When In on Ga's site next to Li on Ga's site in wurtzite GaN in P63mc (charge -1, spin 1/2, about Cs symmetry, nucleus: Ga with 4 N at 1.93 to 1.96 Å, 1.94 Å from the atom with the most spin, mean of 2 alike) is calculated with DD-PBE0 on HSE06 geometries (remark: the isotropic part lacks core polarization), the gallium-69 contact hyperfine constant is -87.6 MHz and the Ga-69 dipolar hyperfine constant A_dip (A∥ = A_iso + 2A_dip) is -0.76 MHz.